DFT results

ordered In0.4Ga0.6P (R3m, no. 160) by PET-OMat-S (machine-learned potential) => lowest optical phonon at the zone centre (negative if imaginary) 44.02 cm⁻¹
L10 NiFe (P4/mmm), at 3 GPa by MACE-MPA-0 (machine-learned potential) => lowest optical phonon at the zone centre (negative if imaginary) 173.4 cm⁻¹
ordered CdS0.5Se0.5 (R3m, no. 160) by DFT (r2SCAN) => lowest optical phonon at the zone centre (negative if imaginary) 27.99 cm⁻¹
Ta2NiS5 (Cmcm, no. 63) by PET-OMAD-S+D3(BJ) (machine-learned potential) => lowest optical phonon at the zone centre (negative if imaginary) 42.59 cm⁻¹
BaZn2B2 (I4/mmm, no. 139) by PET-OMat-S (machine-learned potential) => lowest optical phonon at the zone centre (negative if imaginary) 92.88 cm⁻¹
MgHg2STe2 (P3m1) by DFT (r2SCAN) => lowest optical phonon at the zone centre (negative if imaginary) 14.89 cm⁻¹
NaAsSTe (Pmm2, no. 25) by PET-OMAD-S (machine-learned potential) => lowest optical phonon at the zone centre (negative if imaginary) -332.2 cm⁻¹
LaPbAlHfO6 (F-43m, no. 216) by MACE-MPA-0 (machine-learned potential) => lowest optical phonon at the zone centre (negative if imaginary) -174.6 cm⁻¹